Computed values

crystal & symmetry & case & method & remark & result \\
\hline
tetragonal BaCu$_8$P$_4$ (310) & I4/m & terminated by Cu over Cu and Cu & r2SCAN meta-GGA & - & tensile surface stress τ averaged over in-plane directions 0.6 N/m \\
cubic BaSnO$_3$ & - & Sb replacing Sn & DD-RSH-CAM & further charges may be stable & ε(+1/0) − E$_v$ 3.70 eV; E$_c$ − ε(+1/0) 0.00 eV \\
cubic ZnSe & - & In–H defect pair (In$_{Zn}$–H$_{i}$) & HSE06 hybrid DFT & - & association energy (positive means attraction) for In$_{Zn}$[+1] + H$_{i}$[+1] -> (In$_{Zn}$–H$_{i}$)[+2] -0.50 eV; association energy (positive means attraction) for In$_{Zn}$[+1] + H$_{i}$[-1] -> (In$_{Zn}$–H$_{i}$)[0] 0.81 eV \\
L12-ordered NiPt$_3$ (110) & - & terminated by NiPt over 2 Pt & r2SCAN meta-GGA & - & WF 4.85 eV \\
monoclinic InGaZnO$_4$ & P2/m & Li replacing Zn, modeled as an ordered alloy & HSE06 hybrid DFT & shallow levels aren't counted & upper limit of the stable charge-state range 1 e; lowest stable charge state -1 e \\
tetragonal YVO$_4$ & I4$_1$/amd & vacant vanadium site, at the chemical potential limit most favorable to the defect & r²SCAN with HSE06 band edges & further charges may be stable & ΔE$_f$(q = +3) with the Fermi energy at the VBM 1.48 eV; ΔE$_f$(q = +2) with the Fermi energy at the VBM 1.56 eV; ΔE$_f$(q = +1) with the Fermi energy at the VBM 3.32 eV; ΔE$_f$(q = 0) with the Fermi energy at the VBM 6.30 eV; ΔE$_f$(q = -1) with the Fermi energy at the VBM 9.20 eV; ΔE$_f$(q = -2) with the Fermi energy at the VBM 13.10 eV \\
L10 MnIr & P4/mmm & (001) surface, ending in half a plane of Mn over Ir & r2SCAN meta-GGA & - & outward relaxation of surface Mn atoms relative to the slab center -0.21 angstrom \\
rhombohedral ReCl$_3$ & R$\bar{3}$m & - & r²SCAN+rVV10 & - & calculated E$_{gap}$ 1.01 eV \\
trigonal NiInGaF$_6$ (11$\bar{2}$2) & P312 & terminated by F over NiInGaF$_4$, from the bulk band edges & HSE06 hybrid DFT & - & CBM depth below vacuum 2.52 eV \\
orthorhombic K$_2$NaInSb$_2$ (110) & Cmce & terminated by K over Sb and In & r²SCAN+rVV10 & - & outward relaxation of surface K atoms relative to the slab center -0.05 angstrom \\
orthorhombic Be$_2$PN$_3$ & Cmc2$_1$ & S replacing N, crystallographic site 8b, atomic coordinates (0.16, 0.17, 0.38) & HSE06 hybrid DFT & further charges may be stable & ε(+1/-1) − E$_v$ 5.03 eV; E$_c$ − ε(+1/-1) 1.30 eV; ε(-1/-3) − E$_v$ 5.68 eV; E$_c$ − ε(-1/-3) 0.64 eV \\
4H-SiC & P6$_3$mc & N replacing C & HSE06 hybrid DFT & shallow levels aren't counted & lowest-energy charge state throughout the bandgap 1 e \\